Computed values

| Crystal | Symmetry | Functional | Result |
|---|---|---|---|
| Hg₂Zn₃Se₂Te₃ | R3m | Stillinger-Weber (force field) | single-crystal elastic constant C44 19.82 GPa; Hill-averaged Poisson ratio 0.328; polycrystalline P-wave velocity 3.465 km/s; speed of sound (shear waves, polycrystal) 1.752 km/s; θD from the mean sound velocity 192.0 K |
| Pt3Cu2 | P-3m1 | MEAM (force field) | single-crystal elastic constant C44 45.47 GPa; Hill-averaged Poisson ratio 0.374; polycrystalline P-wave velocity 4.132 km/s; speed of sound (shear waves, polycrystal) 1.853 km/s; θD from the mean sound velocity 257.6 K |
| Hf4AuGaN2 | P-6m2 | MACE-MPA-0 (machine-learned potential) | single-crystal elastic constant C44 67.04 GPa; Hill-averaged Poisson ratio 0.307; polycrystalline P-wave velocity 4.168 km/s; speed of sound (shear waves, polycrystal) 2.200 km/s; θD from the mean sound velocity 293.0 K |
| RbAgI2 | I-4m2 | SevenNet-0 (machine-learned potential) | single-crystal elastic constant C44 3.94 GPa; Hill-averaged Poisson ratio 0.344; polycrystalline P-wave velocity 2.069 km/s; speed of sound (shear waves, polycrystal) 1.008 km/s; θD from the mean sound velocity 97.76 K |
| SrCaZrPbO₆ | R3 | DFT (r2SCAN) | single-crystal elastic constant C44 66.49 GPa; highest phonon frequency at q = 0 for the cell used in the calculation 710.5 cm⁻¹; Hill-averaged Poisson ratio 0.295; polycrystalline P-wave velocity 6.046 km/s; speed of sound (shear waves, polycrystal) 3.262 km/s; θD from the mean sound velocity 449.4 K |
| AgAlSiTe₄ | I4̄ | MACE-MPA-0 (machine-learned potential) | single-crystal elastic constant C44 20.40 GPa; Hill-averaged Poisson ratio 0.284; polycrystalline P-wave velocity 3.066 km/s; speed of sound (shear waves, polycrystal) 1.685 km/s; θD from the mean sound velocity 176.0 K |
| Sr₂Ag₆In | P3̄m1 | PET-OMAD-S (machine-learned potential) | single-crystal elastic constant C44 20.93 GPa; Hill-averaged Poisson ratio 0.386; polycrystalline P-wave velocity 3.170 km/s; speed of sound (shear waves, polycrystal) 1.367 km/s; θD from the mean sound velocity 163.4 K |
| FeCo₅Pt₆ | P4/mmm | MACE-MPA-0 (machine-learned potential) | single-crystal elastic constant C44 132.8 GPa; Hill-averaged Poisson ratio 0.299 |